| formula | theory | calculated widest gap near the Fermi level [eV] | calculated gap between filled and empty levels [eV] | measured |
|---|---|---|---|---|
| pyrochlore Ca2Sb2O7 | DFT-HSE06 | 1.441 | 1.441 | Ca2Sb2O7 (Imma): band gap = 3.6 eV (powder) |